compound, symmetry, case, method, remark, result, lab value
Ce2SbTe(110) surface, No. 123, -, r²SCAN+rVV10, -, surface energy 0.76 J m⁻², -
thallium tungsten oxide Tl2WO4, No. 164, -, r²SCAN, -, formation energy -1.75 eV/atom, Tl2WO4 (phase not stated): formation enthalpy = -1159 kJ/mol (298 K)
LiSc2Re intermetallic, No. 225, -, r²SCAN, -, magnetic moment per atom 0.00 μ_B/atom, -
hexagonal TaB2(11-22) surface, -, -, r²SCAN+rVV10, -, surface energy 2.05 J m⁻², -
HfCu2Zn intermetallic, No. 225, (110) surface plane, r²SCAN+rVV10, -, surface energy 2.15 J m⁻², -
Zn16S15Cl, I-43m, (110) surface, r²SCAN, -, surface energy 0.48 J m⁻², -
beta-Ga2O3, No. 12, Sn-on-Ga substitution, a hydrogen-like model (on r²SCAN's band mass), a hydrogen-like estimate, defect donor level below the conduction band edge 0.03 eV; ionisation energy of the defect's deepest level with respect to the closer band edge 0.03 eV, -
Zr2ON2, No. 12, Rh-on-Zr substitution, "the study of a defect (r²SCAN, against HSE06's band edges)", -, defect formation energy at mid-gap under the most favorable growth conditions 3.46 eV; defect emission peak energy 1.11 eV; classical capture barrier 0.54 eV, -
osmium boride OsB2, No. 194, (20-21) surface plane, r²SCAN+rVV10, -, surface energy 2.74 J m⁻², -
Zn16S15I, No. 217, ISPIN = 1, r²SCAN, -, calculated density 4.21 g/cm³; atomisation energy per atom 3.04 eV/atom; DOS at E_F 0.102 per eV per atom, -
LiRhIn2 intermetallic, No. 225, -, r²SCAN+rVV10, -, calculated density 8.46 g/cm³; energy above the lowest-energy combination of other phases -26 meV/atom; atomisation energy per atom 3.68 eV/atom; DOS at E_F 0.34 per eV per atom, -
yttrium gallium bromide YGaBr, No. 164, -, r²SCAN+rVV10, -, sliding energy barrier 1.32 meV Å⁻²; barrier height for layer gliding (at the higher-barrier gap where there are two) 1.32 meV Å⁻², -